Simulation summary

formula  space group  system  method  theoretical band gap [eV]
hexagonal Mg2Ni  P6222  +1.5% shear strain between [11-20] and [1-100]  r²SCAN  0.00
Ti3SeTe5  P3m1  -  LAK  0.00
TiSiC2  Pmm2, no. 25  -  vdW-DF  0.00
Cd2SnSe3S  Cm, no. 8  uniaxial strain ε = +1.2% along [001]  r²SCAN  1.60
Cs2SiF6  Fm-3m  on the lattice of Cs2GeF6  evGW@r2SCAN  12.27
Li2LaRuO6  Fm-3m, no. 225  -  BEEF-vdW  0.00
MgHg3S2Se2  R3m  -  M08-HX  2.83
C24H12Cl6  P-1, no. 2  -  DD-RSH-CAM  3.12
Ti4Ru2NiAl9  P4mm, no. 99  +3% [001] uniaxial strain, lateral dimensions fixed  LDA  0.00
Nb6InGa  Pm-3, no. 200  +2.4% [111] uniaxial strain, lateral dimensions fixed  r²SCAN  0.00
Pb3H4Br2  P-3m1, no. 164  -  r²SCAN  0.40
Zr2IrAu  Pmc2_1, no. 26  -  HSE06  0.00
HfCo2Al5  I4/mmm, no. 139  -  r²SCAN  0.00
Ta5Al3  I4/mcm, no. 140  -  r²SCAN  0.00
C50H60N4S2  P-1, no. 2  -  HSE06+D3(BJ)  1.05
Sc6O  P-31m  -  MS1  0.00